DFT results

With DD-PBE0 on HSE06 geometries, we obtain for Hf-site Zr complexed with Hf-site Al (Zr_Hf–Al_Hf) in monoclinic HfO2 (charge 0, spin 1/2, about C1 symmetry, nucleus: O with 3 Hf at 2.02 to 2.16 Å, 2.93 Å from the atom with the most spin) (remark: a lower, rearranged state exists) an a_iso(¹⁷O) of -3.67 MHz, an anisotropic part b of the ¹⁷O hyperfine interaction (A∥ = a_iso + 2b) of -4.41 MHz, a ¹⁷O quadrupolar coupling constant C_Q of -0.98 MHz and a Voronoi spin population of the atom of 0.024 electrons.